DFT results

Task: estimate the DFT (r2SCAN) result for beryllium interstitial at a perfect basal screw dislocation with b = 1/3⟨11-20⟩ in hexagonal GaN (P63mc) (Burgers vector 1/3⟨11-20⟩, line along ⟨11-20⟩, core structure: shuffle set, in the middle of a six-membered ring, one defect per 12.7 Å of line).
Answer: distance from Be to its nearest atom (in the bulk, charge +2) 1.68 Å and Löwdin charge of Be (in the bulk, charge +2) 1.62 e